Simulation summary

With TASK, we obtain for interstitial H close to the interface of Al₂O₃ on the In-terminated (001) surface of InP (1.7 Å into the InP from interface 2, the lower cation-terminated (001) face of InP against Al2O3, bonded to 1 P at charge +1, bonded to 1 P at charge -1) (remark: one site in one model; a metastable level in HSE06; its depth differs with its charge; the same calculation in HSE06 missed its lab check) a defect transition level (0/-1) above EV of InP of 1.25 eV.